First-principles data

[r2SCAN] BaPd₆In₄ (P6̄m2, #187): permittivity at 633 nm (ε1) = -6.8, permittivity at 633 nm (ε2) = 16
[r2SCAN] ScZrFeCo (P4mm, #99): nearest neighbours (Zr–Fe) = 2.70 Å, nearest neighbours (Zr–Co) = 2.74 Å, nearest neighbours (Sc–Co) = 2.77 Å
[r2SCAN] La₁₁Cu₄Si₆ (C2/m, #12): bulk modulus = 57 GPa
[r2SCAN+rVV10] YNpCl6 (C2): nearest neighbours (Y–Cl) = 2.64 Å, nearest neighbours (Np–Cl) = 2.74 Å
[r2SCAN] Ba₂YbBiO₆ (R3̄, #148): electrons per atom (filled shells, Ba 5p) = 5.9, band centre from the valence band top (filled shells, Ba 5p) = -11.07 eV, electrons per atom (filled shells, Yb 5d) = 1.4, band centre from the valence band top (filled shells, Yb 5d) = -2.82 eV, electrons per atom (filled shells, Yb 4f) = 13, band centre from the valence band top (filled shells, Yb 4f) = -1.34 eV
[r2SCAN+rVV10] CsNaHg₂I₆ (R3̄, #148): calculated band gap = 2.5 eV
[r2SCAN+U] CrV(PO₄)₂F₂ (P1̄, #2): mean Bader basin volume (Cr) = 7.6 Å³, mean Bader basin volume (V) = 6.1 Å³, mean Bader basin volume (P) = 2.8 Å³, mean Bader basin volume (O) = 14.8 Å³, mean Bader basin volume (F) = 12.9 Å³
[r2SCAN+U] Bi₃WO₇ (C2, #5): mean Bader charge (Bi) = 1.97 e, mean Bader charge (W) = 2.86 e, mean Bader charge (O) = -1.25 e
[r2SCAN] Th(SeO₃)₂ (P2₁/c, #14): distance to the next valence band = 0.00 eV
[r2SCAN] YbYAl₆(BO₃)₈ (R32, #155): electrons per atom (filled shells, Yb 5d) = 1.0, band centre from the valence band top (filled shells, Yb 5d) = -3.30 eV, electrons per atom (filled shells, Yb 4f) = 13, band centre from the valence band top (filled shells, Yb 4f) = -1.76 eV, electrons per atom (filled shells, Y 4d) = 1.1, band centre from the valence band top (filled shells, Y 4d) = -3.08 eV
[r2SCAN with spin–orbit coupling] (NH4)2ZnF4 (P21/c): valence spin splitting = 0.00 meV, valence spin splitting coefficient α = 0.00 eV Å, conduction spin splitting = 0.00 meV, conduction spin splitting coefficient α = 0.00 eV Å
[r2SCAN+rVV10] Sr₂CaGaO (P4/mmm, #123): states at the Fermi level per eV per atom of its element (Sr 4d) = 0.29, states at the Fermi level per eV per atom of its element (Ca 3d) = 0.20, states at the Fermi level per eV per atom of its element (Ga 4s) = 0.012, states at the Fermi level per eV per atom of its element (Ga 4p) = 0.71, states at the Fermi level per eV per atom of its element (O 2p) = 0.007